DFT results

Crystal & Symmetry & System & Functional & Remark & ⁹¹Zr dipolar hyperfine term T (A∥ = a$_{iso}$ + 2T) [MHz] \\
\hline
monoclinic ZrO2 & P21/c & Ga on Zr's site next to N on O's site, charge +1, spin 1/2, on the O site with 3 Zr at a mean 2.09 Å, about C1 symmetry, nucleus: Zr with 7 O at 2.01 to 2.38 Å and 1 N at 2.95 Å, 2.95 Å from the atom with the most spin & PBEsol on HSE06 geometries & this charge is never the stable one; the isotropic part lacks core polarization & -2.33 \\